{"compound": "gaseous BeBr⁻", "system": "singlet, anion of: beryllium monobromide", "method": "ωB97X-D3(BJ)", "Be–Br separation [Å]": 2.165}